DFT results

* LaFeSb2 in P4/nmm: r²SCAN (remark: not the ground state; doubtful) mean atomic volume 24 Å^3/atom